Calculated properties

BiNa₄H (space group P-6)
functional: DFT (r2SCAN)
theoretical minimum direct band gap: 1.13 eV

MgIn2Te3I2 (space group P3m1)
functional: hybrid DFT (HSE06)
theoretical minimum direct band gap: 1.56 eV

ZnYON (space group P3m1)
functional: DFT (r2SCAN)
theoretical minimum direct band gap: 2.62 eV

AuCsI₂Br (space group I4/mmm)
functional: hybrid DFT (HSE06)
theoretical minimum direct band gap: 0.79 eV